With DFT-PBEsol, we obtain for hexagonal hafnium(III) nitride (10-10) (P63/mmc, #194) (8.1 Å slab) a surface energy γ of 2.4 J m⁻².

Calculations on aluminium nitride (11-20) (6.3 Å slab) with PET-OMAD-S (machine-learned potential) yield a surface energy γ of 2.3 J m⁻².